Crystal; Theory; Remark; Result
SiO0.781N0.813 glass; r²SCAN; a learned potential made the glass; static relative permittivity 6.29
amorphous Si50B22Mg18Al10 oxynitride with 20% N; r2SCAN+rVV10; a learned potential made the glass; "avg. bond length 1.718 angstrom; energy of formation ΔEf -2.48 eV per atom"
amorphous As27Ge18Ga11S44; HSE06; a learned potential made the glass; theoretical energy gap excluding band tails 2.23 eV
amorphous Zr50Ti30Pb20 oxide; r²SCAN; a learned potential made the glass; static relative permittivity 23.9
Si20C23N15H42 glass (at.%, 2.361 g/cc); r2SCAN+rVV10; a learned potential made the glass; "E-modulus 152 GPa; ⟨CN⟩ 3.71; avg. bond length 1.755 angstrom; energy of formation ΔEf -0.282 eV per atom; pressure 9.4 GPa"
amorphous B65Zn27Al8 oxide; r2SCAN+rVV10; a learned potential made the glass; "density 3.116 g/cm^3; E-modulus 63.2 GPa; average coordination number of the cations 3.62; avg. bond length 1.636 angstrom; energy of formation ΔEf -2.36 eV per atom"
(ZnO)0.44(GeO2)0.3(WO3)0.2(SnO2)0.06 glass; r2SCAN with HSE06's shift; a learned potential made the glass; "theoretical Eg (Tauc) 4.15 eV; n at 633 nm 1.900"
Ge20Sb28Te5S47 glass; r2SCAN+rVV10; a learned potential made the glass; "density 4.159 g/cm^3; E-modulus 23.7 GPa; ⟨CN⟩ 2.73; avg. bond length 2.480 angstrom; energy of formation ΔEf -0.154 eV per atom"
Ge11Sb29Te15Se45 glass; r2SCAN with HSE06's shift; "a learned potential made the glass; this method failed a lab check: Tauc gap, between like materials"; theoretical Eg (Tauc) 1.17 eV
amorphous Zr59Ti23Bi18 oxide; r2SCAN with HSE06's shift; a learned potential made the glass; "theoretical Eg (Tauc) 4.11 eV; n at 633 nm 2.293"
(TiO2)0.895(Bi2O3)0.053(WO3)0.053 glass; r2SCAN+rVV10; a learned potential made the glass; "density 4.826 g/cm^3; E-modulus 114 GPa; average coordination number of the cations 5.80; avg. bond length 1.987 angstrom; energy of formation ΔEf -3.07 eV per atom"
amorphous Si85B15 oxynitride with 50% N; r²SCAN; a learned potential made the glass; static relative permittivity 6.10